{"compound": "bare W(110)", "system": "reaction Hf(NMe2)4 → Hf(NMe2)3* + NMe2* (Hf(NMe2)4 = tetrakis(dimethylamido)hafnium) at a full inhibitor layer of chlorotrimethylsilane (bound by SiMe3Cl → SiC3H9* + Cl*; 2.0 per nm²), 1.48 nm² cell", "method": "r2SCAN+rVV10", "remark": "not checked against measurements; a product has no bond to the surface, and might desorb; the inhibitors move aside, over an unknown barrier", "final-state energy with products adsorbed, relative to reactants at infinite separation [eV]": -1.06}
{"compound": "elementary step Co(C2H4)Cl* + * → CoCl* + C2H4* on Co(0001)", "method": "r2SCAN+rVV10//rev-vdW-DF2", "remark": "this method puts whole depositions too far uphill", "ΔE of reaction with adsorbates at infinite separation [eV]": 0.11}
{"compound": "the reaction Ta(N(CH3)2)* → Ta* + N(CH3)2* on Si-terminated TaSi2(10-12)", "method": "optB88-vdW//rev-vdW-DF2", "remark": "this method puts whole depositions too far uphill", "ΔE of reaction with adsorbates at infinite separation [eV]": 0.67}
{"compound": "bare α-Al2O3(0001)", "system": "etch step *OH + *OH → *O + H2O(g) (H2O forming from OH and a neighbouring OH; once the site has reacted with 2 HCl), 1.37 nm² cell", "method": "ωB97M-V//r2SCAN+rVV10", "remark": "not checked against measurements; the initial surface may have a lower form", "reaction energy with the separated products as the final state [eV]": 2.89, "ΔE_rxn (to adsorbed products) [eV]": 1.53}
{"compound": "OH-terminated amorphous TiO2 (4.1 OH nm⁻²)", "system": "reaction [C2H3O2]* + Ru(tmm)(CO)3 → [C2H3O2]Ru(tmm)(CO)2* + CO (Ru(tmm)(CO)3 = tricarbonyl(trimethylenemethane)ruthenium) at a full inhibitor layer of acetic acid (bound by AcOH + OH* → C2H3O2* + H2O; 4.1 per nm²), less one molecule per cell,, 1.46 nm² cell", "method": "optB88-vdW//r2SCAN+rVV10", "remark": "not checked against measurements; one patch of a glass that a learned potential made", "final-state energy with products adsorbed, relative to reactants at infinite separation [eV]": 0.58, "energy of the separated products relative to the separated reactants [eV]": 0.85}
{"compound": "amorphous SiO2 with 4.1 OH per nm²", "system": "reaction O-H* + HfCl4 → O-HfCl3* + HCl at a full inhibitor layer of butylphosphonic acid (bound by BuPO3H2 + OH* → PC4H10O3* + H2O; 3.4 per nm²), 1.45 nm² cell", "method": "r2SCAN+rVV10", "remark": "not checked against measurements; one patch of a glass that a learned potential made; the separated products may be too high; the slab has a lower form", "energy of the separated products relative to the separated reactants [eV]": -0.07}
{"compound": "non-crystalline Si3N4 with areal densities of 4.3 F and 4.3 NH per square nanometre", "system": "reaction Ru(tmm)(CO)3 → RuC7H6O3* (in which the surface's Si-N bond parts; Ru(tmm)(CO)3 = tricarbonyl(trimethylenemethane)ruthenium), 1.16 nm² cell", "method": "rev-vdW-DF2//r2SCAN+rVV10", "remark": "not checked against measurements; its edge-sharing tetrahedra may be unusually reactive; one patch of a glass that a learned potential made; the slab has a lower form", "final-state energy with products adsorbed, relative to reactants at infinite separation [eV]": -0.05}
{"compound": "reaction cyclo[CH(SiCl)CHCHCHCH]* → cyclo[CH(Si)CHCHCHCH]* + Cl* on Si-terminated TiSi(210) (axes b < c < a)", "method": "optB88-vdW//rev-vdW-DF2", "remark": "not checked against measurements", "ΔE of reaction with adsorbates at infinite separation [eV]": 0.22}
{"compound": "carbon-doped oxide (SiCOH) with two CH3 for every three Si (amorphous Si27C18O45H54 model)", "system": "reaction Si-CH3 + HBr → Si-Br + CH4 of one molecule with one Si-CH3 bond, mean over 3 typical bonds", "method": "r2SCAN on r2SCAN+rVV10 geometries", "remark": "the same calculation in r2SCAN+rVV10 missed its lab check on reaction energies; the glass is a bond-switching model", "energy of reaction (referenced to the free gas and pristine glass, with the byproduct desorbed to the gas phase, negative when favorable) [eV]": -0.95}
{"compound": "NH2- and H-covered AlN(10-10), each outermost Al bearing one NH2 and each outermost N one H", "system": "reaction N-H* + N-AlEt2* → (N)2AlEt* + C2H6 (later ligand exchange; following N-H* + AlEt3 → N-AlEt2* + C2H6; the grafted Al is bonded to one N and one NH2 of the surface), 0.93 nm² cell", "method": "rev-vdW-DF2//r2SCAN+rVV10", "remark": "not checked against measurements", "energy change of reaction, final state = separated products [eV]": 0.59, "reaction energy to separated products at the most favorable site found [eV]": 0.02, "reaction energy with products still adsorbed [eV]": 0.39, "product desorption energy [eV]": 0.20}
{"compound": "dissociation of adsorbed CH3O into adsorbed CH3 and O on Rh(111)", "method": "r2SCAN+rVV10//rev-vdW-DF2", "remark": "not checked against measurements; the slab's lower magnetic state isn't used", "ΔE of reaction with adsorbates at infinite separation [eV]": -0.42}
{"compound": "dissociation of Al(N(CH3)2)3F* into Al(N(CH3)2)2F* and N(CH3)2* on Al-terminated RuAl(100)", "method": "RPBE//rev-vdW-DF2", "remark": "this method puts whole depositions too far uphill", "ΔE of reaction with adsorbates at infinite separation [eV]": -0.66}